Formula; Space group; Functional; per-axis RMS thermal displacement of Te atoms at 298 K from HSE06 [angstrom]; Average vibrational frequency of Te (HSE06) [cm⁻¹]
Cu3VTe3Se; #160; harmonic phonons in HSE06 (as a correction to r2SCAN's); 0.1117; 119